Simulation summary

monoclinic stannous monofluorophosphate [P2₁/c]; r2SCAN+rVV10 and r2SCAN; band center of the strongest IR absorption 1077 1/cm; integrated intensity of the strongest infrared absorption band 1271 km/mol; sum of IR intensities 4300 km/mol; wavenumber of the highest-lying longitudinal polar phonon 1211 1/cm
triclinic BaCu₂SiSeS₃ [P1]; r2SCAN; band center of the strongest IR absorption 490 1/cm; integrated intensity of the strongest infrared absorption band 539 km/mol; sum of IR intensities 2054 km/mol; wavenumber of the highest-lying longitudinal polar phonon 533 1/cm
tetragonal Mg₃MnO₄ [I4/mmm]; r2SCAN+U and HSE06; band center of the strongest IR absorption 345 1/cm; integrated intensity of the strongest infrared absorption band 2681 km/mol; sum of IR intensities 5009 km/mol; wavenumber of the highest-lying longitudinal polar phonon 683 1/cm
rhombohedral AgBi₂SbS₆ [R3]; r2SCAN+rVV10 and r2SCAN; band center of the strongest IR absorption 189 1/cm; integrated intensity of the strongest infrared absorption band 1706 km/mol; sum of IR intensities 6319 km/mol; wavenumber of the highest-lying longitudinal polar phonon 321 1/cm
monoclinic MnCrSbF₆ [C2/c]; r2SCAN+U and HSE06; band center of the strongest IR absorption 352 1/cm; integrated intensity of the strongest infrared absorption band 600 km/mol; sum of IR intensities 2936 km/mol; wavenumber of the highest-lying longitudinal polar phonon 551 1/cm
VO2 [P1]; r2SCAN+U and HSE06; band center of the strongest IR absorption 321 1/cm; integrated intensity of the strongest infrared absorption band 308 km/mol; sum of IR intensities 5357 km/mol; wavenumber of the highest-lying longitudinal polar phonon 859 1/cm
cubic Be₃Mn₄Ge₃O₁₂S [P-43n]; r2SCAN+U and HSE06; band center of the strongest IR absorption 767 1/cm; integrated intensity of the strongest infrared absorption band 5801 km/mol; sum of IR intensities 14377 km/mol; wavenumber of the highest-lying longitudinal polar phonon 878 1/cm
FeWO4Cl [P4/nmm]; r2SCAN+U+rVV10 and HSE06; band center of the strongest IR absorption 827 1/cm; integrated intensity of the strongest infrared absorption band 4566 km/mol; sum of IR intensities 7122 km/mol; wavenumber of the highest-lying longitudinal polar phonon 994 1/cm
ZnBe3Te4 [P-43m]; r2SCAN; band center of the strongest IR absorption 420 1/cm; integrated intensity of the strongest infrared absorption band 2285 km/mol; sum of IR intensities 2719 km/mol; wavenumber of the highest-lying longitudinal polar phonon 498 1/cm
tetragonal Mg₂SnSiP₄ [I-4]; r2SCAN; band center of the strongest IR absorption 462 1/cm; integrated intensity of the strongest infrared absorption band 1145 km/mol; sum of IR intensities 3579 km/mol; wavenumber of the highest-lying longitudinal polar phonon 488 1/cm
orthorhombic NiFeO(PO₄) [Pnma]; r2SCAN+U and HSE06; band center of the strongest IR absorption 1017 1/cm; integrated intensity of the strongest infrared absorption band 1324 km/mol; sum of IR intensities 7219 km/mol; wavenumber of the highest-lying longitudinal polar phonon 1191 1/cm
monoclinic RbReO₃S [P2₁/c]; r2SCAN; band center of the strongest IR absorption 922 1/cm; integrated intensity of the strongest infrared absorption band 329 km/mol; sum of IR intensities 1478 km/mol; wavenumber of the highest-lying longitudinal polar phonon 986 1/cm
monoclinic cobalt diphosphide [P2₁/c]; r2SCAN; band center of the strongest IR absorption 357 1/cm; integrated intensity of the strongest infrared absorption band 638 km/mol; sum of IR intensities 2599 km/mol; wavenumber of the highest-lying longitudinal polar phonon 490 1/cm
brannerite-type zinc metavanadate [C2/m]; r2SCAN; band center of the strongest IR absorption 523 1/cm; integrated intensity of the strongest infrared absorption band 4563 km/mol; sum of IR intensities 11130 km/mol; wavenumber of the highest-lying longitudinal polar phonon 987 1/cm
γ′-divanadium pentoxide; r2SCAN; band center of the strongest IR absorption 730 1/cm; integrated intensity of the strongest infrared absorption band 2967 km/mol; sum of IR intensities 14457 km/mol; wavenumber of the highest-lying longitudinal polar phonon 1079 1/cm
rhombohedral Mg₃IrO₆ [R-3]; r2SCAN and HSE06; band center of the strongest IR absorption 619 1/cm; integrated intensity of the strongest infrared absorption band 2881 km/mol; sum of IR intensities 9882 km/mol; wavenumber of the highest-lying longitudinal polar phonon 786 1/cm